First-principles data

[r²SCAN] Ba2BN2H3 [Cm]: volume per atom = 16 Å3/atom